Simulation summary

* MnBr$_{2}$ [C2/m, no. 12], [010], [001] shear strain component = +4.5%: LDA (VWN) (remark: doubtful: it includes the strain energy of another functional's geometry) strain energy E$_{s}$ 0.330 meV atom⁻¹
* TlCl [Cmcm, no. 63], biaxially strained by +1% in the (100) plane: PET-OMat-S (machine-learned potential) strain energy E$_{s}$ 0.405 meV atom⁻¹, mean in-plane stress (negative in compression) 0.180 GPa